First-principles data

Formula & Symmetry & Functional & Result \\
\hline
tetragonal SrCrO3 & P4/mmm & r²SCAN+U & chromium 3d occupation number per atom 4.0; Cr 3d-band center vs. E$_{F}$ (occupied states) -3.54 eV; oxygen 2p occupation number per atom 5.0; O 2p-band center vs. E$_{F}$ (occupied states) -3.13 eV \\
C$_{28}$H$_{28}$O$_{2}$P$_{2}$ & #2 & r²SCAN+rVV10 & oxygen 2p occupation number per atom 5.0; centroid of the occupied O 2p PDOS (E$_{VBM}$ = 0) -1.44 eV \\
Eu1 H1 O12 P4 & #2 & r2SCAN & europium 5d occupation number per atom 1.1; centroid of the occupied Eu 5d PDOS (E$_{VBM}$ = 0) -3.50 eV; europium 4f occupation number per atom 6.1; centroid of the occupied Eu 4f PDOS (E$_{VBM}$ = 0) -0.68 eV; hydrogen 1s occupation number per atom 0.4; centroid of the occupied H 1s PDOS (E$_{VBM}$ = 0) -7.72 eV \\
As2 Cu1 Fe2 H2 O10 & #2 & r²SCAN+U & arsenic 4s occupation number per atom 0.5; centroid of the occupied As 4s PDOS (E$_{VBM}$ = 0) -8.94 eV; arsenic 4p occupation number per atom 1.1; centroid of the occupied As 4p PDOS (E$_{VBM}$ = 0) -4.87 eV; oxygen 2p occupation number per atom 5.1; centroid of the occupied O 2p PDOS (E$_{VBM}$ = 0) -2.83 eV \\
Bi1 Ni2 O10 Sr5 & #139 & r²SCAN+U & bismuth 6s occupation number per atom 1.7; Bi 6s-band center vs. E$_{F}$ (occupied states) -9.60 eV; bismuth 6p occupation number per atom 1.5; Bi 6p-band center vs. E$_{F}$ (occupied states) -3.57 eV; nickel 3d occupation number per atom 8.0; Ni 3d-band center vs. E$_{F}$ (occupied states) -3.69 eV \\
Au1 Ni1 Sn4 Sr2 & #38 & r2SCAN & nickel 3d occupation number per atom 9.0; Ni 3d-band center vs. E$_{F}$ (occupied states) -1.78 eV; gold 5d occupation number per atom 9.7; Au 5d-band center vs. E$_{F}$ (occupied states) -5.10 eV; tin 5s occupation number per atom 1.5; Sn 5s-band center vs. E$_{F}$ (occupied states) -7.51 eV \\
Cs3 H15 N4 & #220 & r2SCAN & cesium 5p occupation number per atom 6.0; centroid of the occupied Cs 5p PDOS (E$_{VBM}$ = 0) -7.85 eV; nitrogen 2p occupation number per atom 4.4; centroid of the occupied N 2p PDOS (E$_{VBM}$ = 0) -4.89 eV; hydrogen 1s occupation number per atom 0.7; centroid of the occupied H 1s PDOS (E$_{VBM}$ = 0) -3.83 eV \\
Al1 O6 Sc1 Te1 & #163 & r2SCAN & scandium 3d occupation number per atom 1.0; centroid of the occupied Sc 3d PDOS (E$_{VBM}$ = 0) -2.81 eV; aluminum 3p occupation number per atom 0.6; centroid of the occupied Al 3p PDOS (E$_{VBM}$ = 0) -3.67 eV; tellurium 5s occupation number per atom 0.7; centroid of the occupied Te 5s PDOS (E$_{VBM}$ = 0) -9.11 eV \\
As2 Cs3 La1 O8 & #164 & r2SCAN & cesium 5p occupation number per atom 5.9; centroid of the occupied Cs 5p PDOS (E$_{VBM}$ = 0) -6.44 eV; lanthanum 5d occupation number per atom 1.2; centroid of the occupied La 5d PDOS (E$_{VBM}$ = 0) -2.88 eV; lanthanum 4f occupation number per atom 0.2; centroid of the occupied La 4f PDOS (E$_{VBM}$ = 0) -1.77 eV \\
C$_{16}$H$_{16}$N$_{4}$O$_{6}$S$_{2}$ & #2 & r²SCAN+rVV10 & nitrogen 2p occupation number per atom 3.6; centroid of the occupied N 2p PDOS (E$_{VBM}$ = 0) -6.88 eV; sulfur 3p occupation number per atom 1.5; centroid of the occupied S 3p PDOS (E$_{VBM}$ = 0) -6.90 eV \\
La1 Mn2 O12 Sr3 W2 & #1 & r²SCAN+U & tungsten 5d occupation number per atom 3.1; centroid of the occupied W 5d PDOS (E$_{VBM}$ = 0) -5.95 eV; oxygen 2p occupation number per atom 5.1; centroid of the occupied O 2p PDOS (E$_{VBM}$ = 0) -4.37 eV \\
C6H4ClN3O4 & P21 & r²SCAN+rVV10 & nitrogen 2p occupation number per atom 2.5; centroid of the occupied N 2p PDOS (E$_{VBM}$ = 0) -6.98 eV; chlorine 3p occupation number per atom 5.0; centroid of the occupied Cl 3p PDOS (E$_{VBM}$ = 0) -3.12 eV \\